DFT results

crystal	symmetry	system	method	remark	result
CsNiCl3-type cesium cadmium tribromide	-	Ag dopant on a Cd site (AgCd)	r2SCAN+rVV10 with HSE06 band edges	-	ZPL energy for electron capture by the 0 charge state 2.76 eV; Franck-Condon shift d_FC for capture of an electron by a center of charge 0 0.86 eV; ⟨ħω⟩ (e⁻ capture, initial q = 0) 15 meV; lower limit of the Huang-Rhys parameter for electron capture at q = 0 56.9; classical barrier for nonradiative electron capture in the 0 charge state 1.05 eV; emission peak energy for radiative electron capture in charge state 0 1.90 eV
AgCuAl2Te4 (silver copper aluminum telluride)	#82	missing Al atom (VAl), defect at 2d (0, 0.5, 0.75), synthesis conditions under which it forms most readily	r2SCAN+rVV10 with HSE06 band edges	further charges may be stable	formation energy (charge -3, Fermi level at VBM) 4.17 eV
ilmenite magnesium titanium trioxide	-	Li dopant on a Mg site (LiMg)	r2SCAN with HSE06 band edges	-	emission linewidth at 300 K for electron capture by the 0 charge state 0.71 eV
Mn-Co-Ga compound MnCo3Ga2	#65	(0 0 1) surface, MnGa2-terminated, with 3 Co beneath and, on the other side, terminated by 3 Co, with MnGa2 beneath	r²SCAN	-	surface energy γ̄ (mean of top and bottom surfaces) 2.07 J/m2; directionally averaged mean tensile surface stress f 2.1 N/m
ordered BeSnAs1.5P0.5	#5	(0 0 1) surface, Sn-terminated, with As beneath	r²SCAN	-	work function φ 4.85 eV
CuGaOS	#14	N dopant on an O site (NO)	HSE06	-	E(0/-) - E_VBM 0.13 eV; E_CBM - E(0/-) 1.21 eV
Ruddlesden-Popper Ba2ZrO4	#139	H interstitial defect (H_i)	DD-RSH-CAM	-	E(+/-) - E_VBM 4.27 eV; E_CBM - E(+/-) 1.67 eV
baddeleyite-type hafnium dioxide	-	complex of a S dopant on an O site and a Nb dopant on a Hf site (SO–NbHf)	HSE06	a level of Nb_Hf–S_O may be missing	pair binding energy for (Nb_Hf–S_O)^5+ from Nb_Hf^+ + S_O^4+ (positive = bound) -0.62 eV; pair binding energy for (Nb_Hf–S_O)^3+ from Nb_Hf^+ + S_O^2+ (positive = bound) -0.28 eV; pair binding energy for (Nb_Hf–S_O)^+ from Nb_Hf^+ + S_O^0 (positive = bound) 0.25 eV; pair binding energy for (Nb_Hf–S_O)^0 from Nb_Hf^0 + S_O^0 (positive = bound) 0.35 eV; pair binding energy for (Nb_Hf–S_O)^- from Nb_Hf^- + S_O^0 (positive = bound) 0.60 eV
monoclinic distrontium silicate	-	interstitial O (O_i)	r2SCAN with HSE06 band edges	further charges may be stable	unpaired-electron count n_unp at a net charge of +1 1; unpaired-electron count n_unp at a net charge of 0 0.00; unpaired-electron count n_unp at a net charge of -1 1; unpaired-electron count n_unp at a net charge of -2 0.00
dihafnium sulfide	#194	vacancy-mediated S self-diffusion, path: the easiest that leads in all three directions	r2SCAN on a learned potential's paths	-	migration barrier E_m for 3D percolation 4.20 eV
ScCrF6	Fm-3m	(100) surface, ending in F over ScCrF4, from the bulk band edges	HSE06	-	ionization potential (IP) 10.23 eV
Ca2AgBiS4 (calcium silver bismuth sulfide)	#42	Ca on the Bi site (CaBi), defect formation energy minimized over growth conditions	r2SCAN with HSE06 band edges	further charges may be stable	formation energy with the Fermi level at midgap 0.10 eV
Gd-Be compound GdBe13	#226	(1 1 0) surface, terminated by a half layer of GdBe, with Be beneath	r²SCAN	-	γ_surf 2.52 J/m2
BeSeO3·H2O	P212121	N on O's site, site 4a at 0.09 0.09 0.08	r2SCAN with HSE06 band edges	-	ZPL energy for electron capture by the 0 charge state 4.28 eV; Franck-Condon shift d_FC for capture of an electron by a center of charge 0 1.70 eV; ⟨ħω⟩ (e⁻ capture, initial q = 0) 100 meV; lower limit of the Huang-Rhys parameter for electron capture at q = 0 17.1; classical barrier for nonradiative electron capture in the 0 charge state 0.98 eV; emission peak energy for radiative electron capture in charge state 0 2.59 eV
zircon-type yttrium(III) phosphate	-	-	r2SCAN with HSE06 band edges	only lower bounds	p-type limit of E_F − E_V 0.72 eV; n-type doping limit (E_CBM − E_F) 1.73 eV
cerussite (PbCO3)	Pnma	Bi on Pb's site, in the growth that favours it most	r2SCAN with HSE06 band edges	further charges may be stable	formation energy with the Fermi level at midgap -0.10 eV